Within LDA, neutral interstitial Cu in ordered Ga0.5In0.5As0.5Sb0.5 [P3m1] (36-atom cell, chemical potentials of the pure elements) (remark: doubtful) is found to have a defect formation energy of 1.32 eV.

marcasite FeTe2 [Pnnm] was studied in rSCAN, where its density of states within about 0.4 eV of the Fermi level equals 0.129 states/eV per atom.

Within LDA, a two-dimensional crystal of beta-anhydrous magnesium chloride (1 layer thick) is found to have an electron affinity of 2.72 eV.

ordered Sc0.5Al0.5N [P3m1] was studied in PBEsol, where its calculated band gap equals 3.26 eV.

The (110) surface of zinc-blende AlAs [F-43m] (14.1 Å film) was studied in HSE06@PBE, where its calculated band gap equals 1.46 eV. When bulk AlAs (F-43m) is measured, the band gap is 2.16 eV (approximate).

TiNiSi4 (titanium nickel silicide) [R-3m] was studied in SevenNet-l3i5 (machine-learned potential), where its bulk modulus equals 114 GPa.

Within WC, the (10-10) facet of delta′-niobium(III) nitride (film thickness 5.0 Å) is found to have a work function of 4.07 eV. In experiments on NbN (phase not stated), the work function is 3.92 eV.

A neutral Ti self-interstitial in Y3Ti3Al2C2 (yttrium titanium aluminum carbide) [P4mm] (simulation box of 30 atoms) was studied in vdW-DF, where its density of states within about 0.4 eV of the Fermi level equals 0.782 states/eV per atom.

Within LDA, the (11-20) facet of YCoO3 (yttrium orthocobaltite) [R-3c] (film thickness 7.9 Å) is found to have a surface energy of 1.62 J/m2.

the Ti-Au compound TiAu4 [I4/m] was studied in r2SCAN+rVV10 (remark: doubtful: it includes the strain energy of another functional's geometry), where its energy of formation equals -0.31 eV/atom.

The (100) facet of double perovskite strontium magnesium tungstate [I4/m] (film thickness 11.3 Å) was studied in SevenNet-0 (machine-learned potential), where its surface energy equals 1.22 J/m2.

Ga at the Si position in β-trisilicon tetranitride (doped with 8.33% gallium) was studied in HSE06 (remark: doubtful: the moment doesn't fit the electron count, so bands are partly filled on this k-mesh), where its calculated widest gap near the Fermi level equals 5.004 eV, its calculated gap between filled and empty levels equals 0.000 eV, its net spin moment of the cell equals 0.500 μB and its largest spin moment on one atom equals 0.241 μB. When undoped Si3N4 (amorphous) is measured, the band gap is 5.0 eV (298 K).

The (11-20) facet of Li-Ir compound LiIr [P-6m2] (film thickness 6.6 Å) was studied in RPBE, where its work function equals 3.44 eV.

Within SevenNet-0 (machine-learned potential), V2Fe2BiSb [P-4m2] is found to have an energy of mixing from VFeSb and VFeBi in the F-43m structure of 2.658 meV/atom.

Ni substituting for Ru in FeSi-type RuSi [P213] (1 in 16) was studied in PBE, where its lattice constant a equals 4.722 Å, its mean distance from the doped site to its 13 nearest neighbours equals 2.672 Å and its change in volume per atom equals -0.878 %.

Within rigid-ion Morse (force field), ScZnAlO4 (scandium zinc aluminum oxide) [R3m] is found to have a bulk modulus of 201 GPa.

HfMoSi (hafnium molybdenum silicide) [Pnma] was studied in PBE (remark: doubtful: it includes the strain energy of another functional's geometry), where its energy of formation equals -0.71 eV/atom.

Within rigid-ion Morse (force field), the (010) facet of ordered Mg0.8Zn0.2O [Immm] (film thickness 6.3 Å) is found to have a surface energy of 1.09 J/m2.

Within LDA, Ni at the Pt position in Mg2PtSi (magnesium platinum silicide) [P63/mmc] (substitution level 1/8) is found to have a substitution energy of 1.40 eV.

Within PBEsol, the (11-20) surface of Ta2CAl [R-3m] (7.7 Å film) is found to have a work function of 3.81 eV.

The (110) facet of WGeSi [I4mm] (film thickness 9.2 Å) was studied in PBE (remark: doubtful: it includes the strain energy of another functional's geometry), where its surface energy equals 1.92 J/m2.

Ag substituting for Pt in FePtNi6 [P4/mmm] (1 in 4) was studied in PBE, where its substitution energy equals 0.91 eV.

Within PBEsol, CaNiZnP2 (calcium nickel zinc phosphide) [I-4m2] is found to have a density of states within about 0.4 eV of the Fermi level of 0.417 states/eV per atom.

Within PET-OMat-S (machine-learned potential), a neutral Pt-on-Ir antisite defect in Ir-Pt compound IrPt [R-3m] (Ir-rich limit, 32-atom supercell) is found to have a defect formation energy of -0.28 eV.

Within PBEsol, Cu3TaSeS3 [R3m] is found to have a volume of 20.4 Å³/atom.

A neutral As-on-In antisite defect in CuPt-type In0.5Ga0.5As (simulation box of 28 atoms) was studied in PBEsol, where its mean outward shift of the defect site's first shell of neighbours equals -0.017 Å and its largest shift of a host atom equals 0.098 Å.

Within PBE, Au at the Mn position (site 2 of 2) in olivine-type Mn2SiS4 [Pnma] (substitution level 1/8) is found to have a net spin moment of the cell of 34 μB and a largest spin moment on one atom of 4.204 μB.

Cl at the B position in MgBC [P-6m2] (doped with 25% chlorine) was studied in PBEsol (remark: doubtful: the average over energy may be far from the value at the Fermi level itself, and can even change the other way), where its density of states within about 0.4 eV of the Fermi level equals 0.007 states/eV per atom.

A neutral Sn vacancy defect in tetragonal tin(II) oxide (Sn-rich limit, 32-atom supercell) was studied in LDA (remark: doubtful: it includes the strain energy of another functional's geometry), where its defect formation energy equals 2.59 eV.

Within PBE, a neutral Cu-on-Co antisite defect in Co-Cu-Al compound CoCuAl2 [P4/mmm] (simulation box of 32 atoms) is found to have a density of states within about 0.4 eV of the Fermi level of 0.383 states/eV per atom, a spin polarisation near the Fermi level of -3.95 % and a largest spin moment on one atom of 0.448 μB.

A neutral Ni vacancy defect in NiO (nickelous oxide) [R-3m] (simulation box of 28 atoms) was studied in PBE, where its mean outward shift of the defect site's first shell of neighbours equals 0.186 Å and its largest shift of a host atom equals 0.188 Å.

Within r2SCAN, the (110) facet of HgTe (mercury(II) telluride) [F-43m] (film thickness 13.8 Å) is found to have a mean distance to the nearest neighbour of 2.779 Å, a distance between the film's outermost nuclei of 12.13 Å and a shortest distance between two atoms of 2.774 Å.